DFT (r2SCAN) gives Hf3Ir2In3 (space group P-62m) a states at the Fermi level per eV per atom of its element (Hf 5d) of 0.31, a states at the Fermi level per eV per atom of its element (Ir 5d) of 0.38, a states at the Fermi level per eV per atom of its element (In 5s) of 0.023 and a states at the Fermi level per eV per atom of its element (In 5p) of 0.14.
DFT (r2SCAN) gives LaGdIn6 (space group P4/mmm) a states at the Fermi level per eV per atom of its element (La 5d) of 0.60, a states at the Fermi level per eV per atom of its element (La 4f) of 0.16, a states at the Fermi level per eV per atom of its element (Gd 5d) of 0.66, a states at the Fermi level per eV per atom of its element (Gd 4f) of 0.076, a states at the Fermi level per eV per atom of its element (In 5s) of 0.11 and a states at the Fermi level per eV per atom of its element (In 5p) of 0.31.
DFT (r2SCAN) predicts that ScIrPtAl (space group F-43m) has a states at the Fermi level per eV per atom of its element (Sc 3d) of 0.36, a states at the Fermi level per eV per atom of its element (Ir 5d) of 0.70, a states at the Fermi level per eV per atom of its element (Pt 5d) of 0.50 and a states at the Fermi level per eV per atom of its element (Al 3p) of 0.28.
DFT (r2SCAN) predicts that Lu5Si3C (space group P6_3/mcm) has a states at the Fermi level per eV per atom of its element (Lu 5d) of 0.60, a states at the Fermi level per eV per atom of its element (Lu 4f) of 0.009, a states at the Fermi level per eV per atom of its element (Si 3p) of 0.48 and a states at the Fermi level per eV per atom of its element (C 2p) of 0.61.
DFT (r2SCAN) predicts that Pd7Zn (space group Fm-3m) has a states at the Fermi level per eV per atom of its element (Pd 4d) of 1.43 and a states at the Fermi level per eV per atom of its element (Zn 3d) of 0.005.
DFT (r2SCAN) predicts that Sc6RuCu (space group I4/mmm) has a states at the Fermi level per eV per atom of its element (Sc 3d) of 0.77, a states at the Fermi level per eV per atom of its element (Ru 4d) of 0.27 and a states at the Fermi level per eV per atom of its element (Cu 3d) of 0.13.
DFT (r2SCAN) gives NbV6Mo (space group Amm2) a states at the Fermi level per eV per atom of its element (Nb 4d) of 0.69, a states at the Fermi level per eV per atom of its element (V 3d) of 1.33 and a states at the Fermi level per eV per atom of its element (Mo 4d) of 0.42.
DFT (r2SCAN) predicts that La2AuGe2 (space group C2/m) has a states at the Fermi level per eV per atom of its element (La 5d) of 0.54, a states at the Fermi level per eV per atom of its element (La 4f) of 0.055, a states at the Fermi level per eV per atom of its element (Au 5d) of 0.058, a states at the Fermi level per eV per atom of its element (Ge 4s) of 0.018 and a states at the Fermi level per eV per atom of its element (Ge 4p) of 0.15.
DFT (r2SCAN) gives LaRuGa3 (space group Pm-3m) a states at the Fermi level per eV per atom of its element (La 5d) of 0.46, a states at the Fermi level per eV per atom of its element (La 4f) of 0.081, a states at the Fermi level per eV per atom of its element (Ru 4d) of 0.97, a states at the Fermi level per eV per atom of its element (Ga 4s) of 0.050 and a states at the Fermi level per eV per atom of its element (Ga 4p) of 0.24.
r²SCAN+rVV10 predicts that BaCa3Pt (space group Pmn2_1) has a states at the Fermi level per eV per atom of its element (Ba 5d) of 1.05, a states at the Fermi level per eV per atom of its element (Ca 3d) of 0.35 and a states at the Fermi level per eV per atom of its element (Pt 5d) of 0.044.
DFT (r2SCAN) predicts that Zr6Zn5Ga (space group Immm) has a states at the Fermi level per eV per atom of its element (Zr 4d) of 0.88, a states at the Fermi level per eV per atom of its element (Zn 3d) of 0.012, a states at the Fermi level per eV per atom of its element (Ga 4s) of 0.027 and a states at the Fermi level per eV per atom of its element (Ga 4p) of 0.19.
DFT (r2SCAN) gives Zr4SiAs (space group P4/mcc) a states at the Fermi level per eV per atom of its element (Zr 4d) of 0.41, a states at the Fermi level per eV per atom of its element (Si 3p) of 0.065, a states at the Fermi level per eV per atom of its element (As 4s) of 0.007 and a states at the Fermi level per eV per atom of its element (As 4p) of 0.073.
DFT (r2SCAN) predicts that La3CuIn3Ge2 (space group P-62m) has a states at the Fermi level per eV per atom of its element (La 5d) of 0.82, a states at the Fermi level per eV per atom of its element (La 4f) of 0.086, a states at the Fermi level per eV per atom of its element (Cu 3d) of 0.22, a states at the Fermi level per eV per atom of its element (In 5s) of 0.081, a states at the Fermi level per eV per atom of its element (In 5p) of 0.30 and a states at the Fermi level per eV per atom of its element (Ge 4s) of 0.024.
DFT (r2SCAN) predicts that PdCu4Ag (space group F-43m) has a states at the Fermi level per eV per atom of its element (Pd 4d) of 0.39, a states at the Fermi level per eV per atom of its element (Cu 3d) of 0.11 and a states at the Fermi level per eV per atom of its element (Ag 4d) of 0.081.
DFT (r2SCAN) gives CaMg2Cu3 (space group P6_3/mmc) a states at the Fermi level per eV per atom of its element (Ca 3d) of 0.53 and a states at the Fermi level per eV per atom of its element (Cu 3d) of 0.058.
DFT (r2SCAN) predicts that Sc4Au5Al (space group P4/mmm) has a states at the Fermi level per eV per atom of its element (Sc 3d) of 0.82, a states at the Fermi level per eV per atom of its element (Au 5d) of 0.10 and a states at the Fermi level per eV per atom of its element (Al 3p) of 0.42.
DFT (r2SCAN) predicts that Ti2Cu2Au (space group P4/mbm) has a states at the Fermi level per eV per atom of its element (Ti 3d) of 1.79, a states at the Fermi level per eV per atom of its element (Cu 3d) of 0.19 and a states at the Fermi level per eV per atom of its element (Au 5d) of 0.17.
DFT (r2SCAN) gives LaAg3Sn2 (space group C2/m) a states at the Fermi level per eV per atom of its element (La 5d) of 0.45, a states at the Fermi level per eV per atom of its element (La 4f) of 0.086, a states at the Fermi level per eV per atom of its element (Ag 4d) of 0.049, a states at the Fermi level per eV per atom of its element (Sn 5s) of 0.028 and a states at the Fermi level per eV per atom of its element (Sn 5p) of 0.39.
DFT (r2SCAN) gives CaY2HfAs4 (space group P2/m) a states at the Fermi level per eV per atom of its element (Ca 3d) of 0.047, a states at the Fermi level per eV per atom of its element (Y 4d) of 0.12, a states at the Fermi level per eV per atom of its element (Hf 5d) of 0.20, a states at the Fermi level per eV per atom of its element (As 4s) of 0.001 and a states at the Fermi level per eV per atom of its element (As 4p) of 0.10.
DFT (r2SCAN) predicts that Sc3PdAl2 (space group P4/mmm) has a states at the Fermi level per eV per atom of its element (Sc 3d) of 0.51, a states at the Fermi level per eV per atom of its element (Pd 4d) of 0.18 and a states at the Fermi level per eV per atom of its element (Al 3p) of 0.17.
DFT (r2SCAN) predicts that LaHfB4 (space group P6/mmm) has a states at the Fermi level per eV per atom of its element (La 5d) of 0.76, a states at the Fermi level per eV per atom of its element (La 4f) of 0.12, a states at the Fermi level per eV per atom of its element (Hf 5d) of 0.34 and a states at the Fermi level per eV per atom of its element (B 2p) of 0.10.
DFT (r2SCAN) predicts that Ta5NbC6 (space group C2/m) has a states at the Fermi level per eV per atom of its element (Ta 5d) of 0.38, a states at the Fermi level per eV per atom of its element (Nb 4d) of 0.54 and a states at the Fermi level per eV per atom of its element (C 2p) of 0.13.
DFT (r2SCAN) predicts that LaFeHf2N4 (space group Cmcm) has a states at the Fermi level per eV per atom of its element (La 5d) of 0.073, a states at the Fermi level per eV per atom of its element (La 4f) of 0.042, a states at the Fermi level per eV per atom of its element (Fe 3d) of 0.76, a states at the Fermi level per eV per atom of its element (Hf 5d) of 0.11 and a states at the Fermi level per eV per atom of its element (N 2p) of 0.071.
r²SCAN+U+rVV10 predicts that CsBaMn2I8 (space group P-3) has a states at the Fermi level per eV per atom of its element (Ba 5d) of 0.057, a states at the Fermi level per eV per atom of its element (Mn 3d) of 0.23 and a states at the Fermi level per eV per atom of its element (I 5p) of 0.77.